First-principles data

Cd2Hg4S3Se3 in No. 8, ε_biax = -0.8% in the (100) plane by GGA-PBEsol → E_strain 0.510 meV/atom, average in-plane normal stress (+ tensile, − compressive) -0.346 GPa
TaNbAsP in Cm, +3% shear strain between [100] and [010] by r²SCAN → E_strain 4.866 meV/atom, shear stress σ_s 3.172 GPa
TaMoFe4 in No. 164, ε_biax = -1.2% in the (0001) plane by MACE-MPA-0 (machine-learned potential) → E_strain 3.833 meV/atom, average in-plane normal stress (+ tensile, − compressive) -4.115 GPa
delafossite AgInO2 in R-3m, -3% biaxial strain in the (11-20) plane by r²SCAN → E_strain 23.48 meV/atom, average in-plane normal stress (+ tensile, − compressive) -8.451 GPa
Ag2VPO6 in No. 12, ε_biax = +2% in the (100) plane by r²SCAN → E_strain 5.685 meV/atom, average in-plane normal stress (+ tensile, − compressive) 3.977 GPa
ordered Cs0.5K0.5TiO6I in No. 5, ε_biax = +1.6% in the (001) plane by r²SCAN → E_strain 1.526 meV/atom, average in-plane normal stress (+ tensile, − compressive) 1.083 GPa
RuO2 in C2/m, -0.5% biaxial strain in the (001) plane by GFN1-xTB (tight binding) → E_strain 0.292 meV/atom, average in-plane normal stress (+ tensile, − compressive) -0.989 GPa
NaAgBaFeV2O8 in P3m1, +1% biaxial strain in the (0001) plane by r²SCAN → E_strain 1.377 meV/atom, average in-plane normal stress (+ tensile, − compressive) 1.965 GPa
Ag2CdGeTe4 in No. 121, uniaxial strain ∥ [100]: -4.5% by GGA-PBEsol → E_strain 4.662 meV/atom, uniaxial tensile stress (negative in compression) -1.013 GPa
FePSe in No. 14, uniaxial strain ∥ [001]: -0.75% by r²SCAN → E_strain 0.931 meV/atom, uniaxial tensile stress (negative in compression) -2.667 GPa
MoCr2Ge in No. 40, ε_biax = -3% in the (010) plane, all other strains zero by MACE-MPA-0 (machine-learned potential) → E_strain 42.46 meV/atom, average in-plane normal stress (+ tensile, − compressive) -19.37 GPa
ordered Nb3In0.25Al0.75 in No. 47, +1.5% [010] uniaxial strain, lateral dimensions fixed by r²SCAN → E_strain 2.447 meV/atom, uniaxial tensile stress (negative in compression) 3.615 GPa